First-principles data

- C14H15FeNO2 [P2_1, No. 4]: r²SCAN+rVV10 energy of formation -0.11 eV per atom
- La3PSe2 [C2/c, No. 15]: r²SCAN+rVV10 energy of formation -2.18 eV per atom
- Ag3RuSc4 [P4/mmm, No. 123]: DFT (r2SCAN) energy of formation -0.39 eV per atom
- La4N3F [Cmmm, No. 65]: DFT (r2SCAN) energy of formation -1.94 eV per atom
- GaCu4P10 [R3m, No. 160]: DFT (r2SCAN) energy of formation -0.15 eV per atom
- RaCs2I4 [C2/m, No. 12]: r²SCAN+rVV10 energy of formation -1.86 eV per atom
- NpAgO4 [P2_1/c, No. 14]: DFT (r2SCAN) energy of formation -2.01 eV per atom
- WSc3O7 [C222_1, No. 20]: r²SCAN+U energy of formation -3.31 eV per atom
- ordered Ba0.5Sr0.5CuAs2 [Amm2, No. 38]: DFT (r2SCAN) energy of formation -0.72 eV per atom
- V2YbO6 [C2/m, No. 12]: r²SCAN+U energy of formation -2.76 eV per atom
- Al2ZnCa [Cmcm, No. 63]: DFT (r2SCAN) energy of formation -0.31 eV per atom
- Hg3Ni3PdO8 [C2/m]: r²SCAN+U energy of formation -0.76 eV per atom